the gas-phase reaction ZnH(OEt) → ZnH(OH) + C2H4 was studied in CCSD(T)//PBE0-D3(BJ) (remark: not checked against measurements), where its ΔH‡ (298 K), one step equals 255.5 kJ/mol.

Within scalar-relativistic Hartree-Fock, the Mg–As pair (neutral atoms, isolated) (lowest state found, impact parameter b = 0, vs. E_cm) (remark: not checked against measurements) is found to have a classical turning point at 1 eV of 2.130 angstrom, a classical turning point at 3 eV of 1.913 angstrom, a classical turning point at 10 eV of 1.577 angstrom, a classical turning point at 30 eV of 1.223 angstrom, a classical turning point at 100 eV of 0.908 angstrom and a classical turning point at 300 eV of 0.687 angstrom.

An In atom (bonded to 5 O at 2.01 to 2.31 Å) in a-InGaZnO (In:Ga:Zn = 2:2:1) (defect-free quenched configuration #4) was studied in LAK on r2SCAN geometries (remark: such values missed their lab check, which had only other elements; a learned potential made the glass), where its indium-115 quadrupolar coupling C_Q equals -351 MHz.

Within transition-state theory on ωB97M-V//r2SCAN+rVV10, bis(cyclopentadienyl)ruthenium adsorbed on amorphous Al2O3 with 7.2 OH per nm² (1.11 nm² cell, gas at 10 Pa) (remark: not checked against measurements; one patch of a glass that a learned potential made; the slab has a lower form) is found to have a log10 of the equilibrium site occupancy (fraction of sites) by the intact molecule at 250 °C, neglecting reactions of -4.0.